Simulation summary

Q: What does LAK ΔSCF on r2SCAN geometries give for an O atom (of a hydroxyl; neighbours Zn at 2.08 Å (which has 4 O), In at 2.22 Å (6 O), In at 2.25 Å (6 O); H at 0.971 Å; 0.97 Å from the defect) at interstitial H (charge +1; as a hydroxyl; nearest metals In at 2.7 Å, Zn at 2.8 Å, In at 2.8 Å, In at 3.1 Å and In at 3.1 Å) in InGaZnO₄ quenched into the amorphous state at 270 K ps⁻¹ (remark: a learned potential made the glass; includes a lasting rearrangement of the glass; without the cell's charged background, about 0.2 eV higher per unit of positive charge)?
A: The O 1s core-level binding energy shift relative to the O average in the defect-free film is 1.62 eV.